r2SCAN predicts that Cu3TiHf in No. 129 has a density of states within about 0.4 eV of the Fermi level of 0.452 states/eV per atom.
HSE06 gives lutetium on the platinum site in A15 PtNb3 (on 1 of 8 sublattice sites) a density of states within about 0.4 eV of the Fermi level of 0.736 states/eV per atom.
PBEsol predicts that Pd3Co5 (11-20) in No. 160 (slab thickness = 6.5 Å) has a net moment of 1.3 μB/atom.
SCAN gives SnCaSr (110) in No. 216 (slab thickness = 16.3 Å) a calculated band gap of 0.6 eV.
rMS-RPBEl gives Ge3Si (010) in No. 26 (hydrogen-terminated film, 13.7 Å thick) a calculated band gap of 0.9 eV.
HSE06 predicts that phosphorus on the sulfur site (site 2 of 3) in Zn8S3Se5 in No. 160 (on 1 of 9 sublattice sites) has a calculated widest gap near the Fermi level of 2.490 eV and a calculated gap between filled and empty levels of 0.000 eV.
HSE06 predicts that Au2YMg2 in No. 139 has a density of states within about 0.4 eV of the Fermi level of 0.448 states/eV per atom.
r2SCAN predicts that Zr4HfC4 in No. 87 has an energy of formation of -1.0 eV/atom.